DFT results

Calculations on KTe3O6F [R-3] with r2SCAN meta-GGA yield a root-mean-square displacement of potassium along the c axis at 298 K of 0.145 angstrom, a K RMS displacement ⊥ c at 298 K of 0.156 angstrom, a root-mean-square displacement of tellurium along the c axis at 298 K of 0.125 angstrom, a Te RMS displacement ⊥ c at 298 K of 0.100 angstrom, a root-mean-square displacement of oxygen along the c axis at 298 K of 0.154 angstrom and an O RMS displacement ⊥ c at 298 K of 0.130 angstrom.
With r2SCAN meta-GGA, we obtain for C49 titanium disilicide [Cmcm] a square root of the a-axis mean-square displacement of Ti at 298 K of 0.055 angstrom, a r.m.s. amplitude of vibration of titanium parallel to the b axis at 298 K of 0.057 angstrom, a root-mean-square displacement of titanium along the c axis at 298 K of 0.057 angstrom, a square root of the a-axis mean-square displacement of Si at 298 K of 0.064 angstrom, a r.m.s. amplitude of vibration of silicon parallel to the b axis at 298 K of 0.074 angstrom and a root-mean-square displacement of silicon along the c axis at 298 K of 0.062 angstrom.
Calculations on Bi6RuO12 [P-1] with r2SCAN meta-GGA yield a square root of the a-axis mean-square displacement of O at 298 K of 0.117 angstrom, a r.m.s. amplitude of vibration of oxygen parallel to the b axis at 298 K of 0.116 angstrom and a root-mean-square displacement of oxygen along the c axis at 298 K of 0.115 angstrom.
Calculations on 6H-perovskite Ba<sub>3</sub>ZrIr<sub>2</sub>O<sub>9</sub> with r2SCAN meta-GGA yield a root-mean-square displacement of barium along the c axis at 298 K of 0.085 angstrom, a Ba RMS displacement ⊥ c at 298 K of 0.079 angstrom, a root-mean-square displacement of zirconium along the c axis at 298 K of 0.054 angstrom, a Zr RMS displacement ⊥ c at 298 K of 0.056 angstrom, a root-mean-square displacement of iridium along the c axis at 298 K of 0.048 angstrom and an Ir RMS displacement ⊥ c at 298 K of 0.052 angstrom.
With r²SCAN+rVV10, we obtain for SrZrSe<sub>3</sub> (strontium zirconium selenide) [Pnma] a square root of the a-axis mean-square displacement of Sr at 298 K of 0.132 angstrom, a r.m.s. amplitude of vibration of strontium parallel to the b axis at 298 K of 0.091 angstrom, a root-mean-square displacement of strontium along the c axis at 298 K of 0.110 angstrom, a square root of the a-axis mean-square displacement of Zr at 298 K of 0.100 angstrom, a r.m.s. amplitude of vibration of zirconium parallel to the b axis at 298 K of 0.089 angstrom and a root-mean-square displacement of zirconium along the c axis at 298 K of 0.093 angstrom.
With r²SCAN+rVV10, we obtain for RbGdSe<sub>2</sub> [R-3m] a root-mean-square displacement of rubidium along the c axis at 298 K of 0.114 angstrom, a Rb RMS displacement ⊥ c at 298 K of 0.132 angstrom, a root-mean-square displacement of gadolinium along the c axis at 298 K of 0.101 angstrom, a Gd RMS displacement ⊥ c at 298 K of 0.085 angstrom, a root-mean-square displacement of selenium along the c axis at 298 K of 0.097 angstrom and a Se RMS displacement ⊥ c at 298 K of 0.093 angstrom.
With r²SCAN+rVV10, we obtain for Ba2YS3 [C2/m] a square root of the a-axis mean-square displacement of Ba at 298 K of 0.095 angstrom, a r.m.s. amplitude of vibration of barium parallel to the b axis at 298 K of 0.094 angstrom, a root-mean-square displacement of barium along the c axis at 298 K of 0.094 angstrom, a square root of the a-axis mean-square displacement of Y at 298 K of 0.091 angstrom, a r.m.s. amplitude of vibration of yttrium parallel to the b axis at 298 K of 0.090 angstrom and a root-mean-square displacement of yttrium along the c axis at 298 K of 0.089 angstrom.
With r2SCAN meta-GGA, we obtain for Ca<sub>3</sub>Cr<sub>3</sub>N<sub>5</sub> [P-1] a square root of the a-axis mean-square displacement of N at 298 K of 0.095 angstrom, a r.m.s. amplitude of vibration of nitrogen parallel to the b axis at 298 K of 0.100 angstrom and a root-mean-square displacement of nitrogen along the c axis at 298 K of 0.094 angstrom.